## HgTi$_{3}$ (Pm$\bar{3}$m)
DFT (LDA) results
near-Fermi-level density of states (DOS, window half-width ≈ 0.4 eV): 1.316 states/eV per atom

## TiSnW$_{2}$S$_{4}$Se$_{4}$, sheet
DFT-PBE results
near-Fermi-level density of states (DOS, window half-width ≈ 0.4 eV): 0.399 states/eV per atom
mixing energy relative to isostructural TiWS$_{2}$Se$_{2}$ and SnWS$_{2}$Se$_{2}$ sheets: 41.37 meV per atom

## Sn$_{2}$Si$_{3}$C$_{2}$Ge$_{3}$ (Cm), $\mathrm{Al_{Sn}}$ center (4-fold site), 1 out of 6
DFT-r2SCAN results
near-Fermi-level density of states (DOS, window half-width ≈ 0.4 eV): 0.117 states/eV per atom

## AuAgHg$_{2}$ (Pmm2), $\mathrm{Pd_{Au}}$ center, 12.5% Pd-doped, at a (001) biaxial strain of -1.5% (ordered structure's axes)
DFT-PBEsol results
near-Fermi-level density of states (DOS, window half-width ≈ 0.4 eV): 0.312 states/eV per atom

## AuCu (P$\bar{6}$m2)
WC results
remark: doubtful
near-Fermi-level density of states (DOS, window half-width ≈ 0.4 eV): 0.262 states/eV per atom

## ThIr$_{2}$ (Fd$\bar{3}$m), $\mathrm{Ta_{Th}}$ center, 1 out of 8
TPSS results
near-Fermi-level density of states (DOS, window half-width ≈ 0.4 eV): 0.881 states/eV per atom

## SnGeSi (P3m1), neutral Si vacancy (next to 3 Ge and 1 Sn), 24-atom cell
DFT-PBEsol results
near-Fermi-level density of states (DOS, window half-width ≈ 0.4 eV): 0.232 states/eV per atom

## half-Heusler MgPtSb, $\mathrm{Va_{Mg}}$ (q = 0) center, cell size N$_{atoms}$ = 24
vdW-DF results
near-Fermi-level density of states (DOS, window half-width ≈ 0.4 eV): 0.461 states/eV per atom

## Ti2ZrTaGe4Si4 (C222)
DFT-PBEsol results
near-Fermi-level density of states (DOS, window half-width ≈ 0.4 eV): 0.283 states/eV per atom
mixing energy relative to TiTaGe$_{2}$Si$_{2}$ and TiZrGe$_{2}$Si$_{2}$ in the F222 structure: -5.029 meV per atom

## ScGe$_{2}$InTe$_{5}$ (P3m1)
DFT-PBEsol results
near-Fermi-level density of states (DOS, window half-width ≈ 0.4 eV): 0.254 states/eV per atom

## BaFe$_{2}$Al$_{9}$ (P6/mmm)
AM05 results
near-Fermi-level density of states (DOS, window half-width ≈ 0.4 eV): 0.594 states/eV per atom

## Sr$_{4}$AlGa$_{3}$Ge$_{4}$ (P$\bar{6}$m2)
PBEsol+D3(BJ) results
near-Fermi-level density of states (DOS, window half-width ≈ 0.4 eV): 0.411 states/eV per atom

## Fe$_{6}$GaBi (P$\bar{6}$m2)
DFT-r2SCAN results
near-Fermi-level density of states (DOS, window half-width ≈ 0.4 eV): 0.506 states/eV per atom
spin polarization ratio near the Fermi energy: -31.48 %
max. atomic spin moment m$_{s}$: 2.675 μ_B

## Hf$_{2}$CN (P4/mmm), $\mathrm{B_{C}}$ center, 12.5% B substitution
DFT-PBEsol results
near-Fermi-level density of states (DOS, window half-width ≈ 0.4 eV): 0.206 states/eV per atom

## IrO2 (Pa-3)
DFT-PBE results
remark: doubtful
near-Fermi-level density of states (DOS, window half-width ≈ 0.4 eV): 0.612 states/eV per atom

## C14 Be$_{2}$Cr, $\mathrm{Be_{Cr}}$ (q = 0) center, cell size N$_{atoms}$ = 36
vdW-DF-cx results
remark: doubtful
near-Fermi-level density of states (DOS, window half-width ≈ 0.4 eV): 0.400 states/eV per atom